Simulation summary

With HSE06@PBE, we obtain for Cs4HfSnCl12 (R-3m) a calculated smallest direct gap of 4.347 eV. With r2SCAN+D3(BJ), we obtain for delta-GaSe (P63mc) (-0.5% uniaxial strain along [11-20]) a mean transverse strain of 0.118 %.